{"formula": "Al4Cu2Ni", "sg": "I4/mmm, no. 139", "case": "neutral aluminum-on-nickel antisite, 28-atom cell, from the pure elements", "xc": "optB88-vdW", "remark": "doubtful: it includes the strain energy of another functional's geometry", "formation energy [eV]": 2.6}
{"formula": "Al5BaPd2", "sg": "Immm, no. 71", "case": "neutral hydrogen interstitial defect, 32-atom cell", "xc": "r²SCAN", "density of states within about 0.4 eV of the Fermi level [states/eV per atom]": 0.292}
{"formula": "wurtzite CdTe", "sg": "P63mc", "case": "Mn substituting for Cd, 1 in 18", "xc": "GGA-PBEsol", "net spin moment of the cell [μB]": 5, "largest spin moment on one atom [μB]": 4.271}
{"formula": "NbS4Se2Sn2", "sg": "C2/m, no. 12", "case": "two-dimensional crystal, 1 layer", "xc": "rVV10", "cleavage energy [J/m2]": 0.4}
{"formula": "SSeTeZn3(100)", "sg": "Imm2, no. 44", "case": "8.1 Å film", "xc": "r2SCAN+D3(BJ)", "surface energy [J/m2]": 0.5}
{"formula": "Cl6K2LiSc(100)", "sg": "I4/m, no. 87", "case": "13.8 Å film", "xc": "HSE", "mean distance to the nearest neighbour [Å]": 2.553, "distance between the film's outermost nuclei [Å]": 13.40, "shortest distance between two atoms [Å]": 2.215}
{"formula": "LuO4V", "sg": "C2/c, no. 15", "case": "substitutional selenium impurity at the vanadium site, 1 in 4", "xc": "HLE17", "net spin moment of the cell [μB]": 1, "largest spin moment on one atom [μB]": 0.269}
{"formula": "I3K2Na", "sg": "Immm, no. 71", "xc": "GGA-PBEsol", "lowest optical phonon at the zone centre (negative if imaginary) [cm⁻¹]": 41.07}
{"formula": "Cd2HgMg3S6", "sg": "Cm, no. 8", "xc": "DD-RSH-CAM", "theoretical widest gap near the Fermi level [eV]": 3.192, "theoretical gap between filled and empty levels [eV]": 3.192}
{"formula": "Li2S4SbSc", "sg": "P2/m, no. 10", "xc": "MACE-MPA-0+D3(BJ) (machine-learned potential)", "shear modulus (Hill average) [GPa]": 35.13, "Young's modulus (Hill average) [GPa]": 88.05, "highest zone-centre vibration of the computed cell [cm⁻¹]": 311.3, "Poisson's ratio (Hill average)": 0.253, "longitudinal speed of sound in a polycrystal [km/s]": 5.519, "transverse speed of sound in a polycrystal [km/s]": 3.173}
{"formula": "As3GaIn4P2(100)", "sg": "C2, no. 5", "case": "9.3 Å film", "xc": "HISS", "remark": "doubtful: it includes the strain energy of another functional's geometry", "surface energy [J/m2]": 1.0}
{"formula": "Ge2MoZr2", "sg": "P4/mbm, no. 127", "xc": "LDA", "formation energy [eV/atom]": -0.8}
{"formula": "Cr2O11Ta2", "sg": "R-3m, no. 166", "xc": "r2SCAN+D3(BJ)", "theoretical band gap [eV]": 2.2}
{"formula": "AgCu5Pt4(101)", "sg": "P4/mmm, no. 123", "case": "8.1 Å film", "xc": "PET-MAD-S 1.6 (machine-learned potential)", "surface energy [J/m2]": 1.9}
{"formula": "NiPd5", "sg": "C2/m, no. 12", "xc": "r2SCAN+rVV10", "density of states within about 0.4 eV of the Fermi level [states/eV per atom]": 1.084, "spin polarisation near the Fermi level [%]": -40.93, "largest spin moment on one atom [μB]": 1.256}
{"formula": "PbSn3TeSe3", "sg": "Amm2", "xc": "PET-OMAD-S (machine-learned potential)", "formation energy [eV/atom]": -0.4}
{"formula": "AlGa2InO6", "sg": "C2/c, no. 15", "xc": "GGA-PBEsol", "remark": "without LO-TO splitting", "highest zone-center phonon frequency [cm-1]": 738}
{"formula": "PdTiZr", "sg": "P4/mmm, no. 123", "xc": "EAM (force field)", "remark": "doubtful: it relaxed to a cell whose proportions differ from the given one's by over 8%", "shear modulus (Hill average) [GPa]": 25.91, "Young's modulus (Hill average) [GPa]": 73.23, "elastic constant C11 [GPa]": 146.0, "elastic constant C12 [GPa]": 138.3, "elastic constant C13 [GPa]": 137.3, "elastic constant C33 [GPa]": 144.4}
{"formula": "Cu2Pd5Ti(100)", "sg": "I4/mmm, no. 139", "case": "9.8 Å film", "xc": "HSE12", "work function [eV]": 4.5}
{"formula": "breathing pyrochlore Cr4CuInS8", "case": "substitutional arsenic impurity at the sulfur site (next to 3 Cr and 1 In), 1 in 16", "xc": "B3PW91", "theoretical widest gap near the Fermi level [eV]": 0.404, "theoretical gap between filled and empty levels [eV]": 0.188, "net spin moment of the cell [μB]": 23, "largest spin moment on one atom [μB]": 3.053}
{"formula": "CeNiSb2", "sg": "P4/nmm", "case": "neutral Ce vacancy, 32-atom cell", "xc": "GGA-PBEsol", "density of states within about 0.4 eV of the Fermi level [states/eV per atom]": 1.933}
{"formula": "alpha-O4Sr2V(001)", "case": "18.9 Å film", "xc": "GGA-PBEsol", "remark": "doubtful: differences from other cells or methods may come from unequal k-meshes, smearings or other settings", "largest spin moment on one atom [μB]": 0.545}
{"formula": "PdAu2In", "sg": "I-4m2", "case": "neutral In vacancy, 32-atom cell, from the pure elements", "xc": "HSE", "remark": "doubtful: it includes the strain energy of another functional's geometry", "formation energy [eV]": 1.6}
{"formula": "Y2Pt4InGa", "sg": "P-3m1", "case": "(10-10) surface, 11.5 Å film", "xc": "GGA-PBEsol", "work function [eV]": 3.8}
{"formula": "NSc6Sn2", "sg": "Fm-3m, no. 225", "case": "neutral scandium self-interstitial, 36-atom cell", "xc": "GGA-PBEsol", "density of states within about 0.4 eV of the Fermi level [states/eV per atom]": 1.000}
{"formula": "AlAs2Ga6P5", "sg": "Cm, no. 8", "xc": "LDA", "theoretical widest gap near the Fermi level [eV]": 1.385, "theoretical gap between filled and empty levels [eV]": 1.385}
{"formula": "RuSi2Ta2", "sg": "C2/m, no. 12", "case": "substitutional aluminum impurity at the silicon site, 1 in 12", "xc": "r2SCAN+SOC", "remark": "doubtful: it includes the strain energy of another functional's geometry", "substitution energy [eV]": 0.8}
{"formula": "Ta11Nb", "sg": "Cmmm", "xc": "r²SCAN", "lattice constant a [Å]": 4.668, "lattice constant b [Å]": 14.01, "lattice constant c [Å]": 6.623, "density [g/cm³]": 15.97, "mean distance to the nearest neighbour [Å]": 2.853, "shortest distance between two atoms [Å]": 2.849}
{"formula": "Nb2AuC", "sg": "R3m", "case": "(11-20) surface, 6.2 Å film", "xc": "r²SCAN", "work function [eV]": 3.4}
{"formula": "Cl6Cu2Sn", "sg": "R3, no. 146", "xc": "HISS", "mean electron effective mass [m_e]": 0.65}
{"formula": "CuGa2LaMg", "sg": "I-4m2, no. 119", "xc": "GGA-PBEsol", "volume [Å³/atom]": 20}
{"formula": "fergusonite GdO4Ta(010)", "sg": "C2/c, no. 15", "case": "16.5 Å film", "xc": "CHGNet 0.3.0 (machine-learned potential)", "surface energy [J/m2]": 0.9}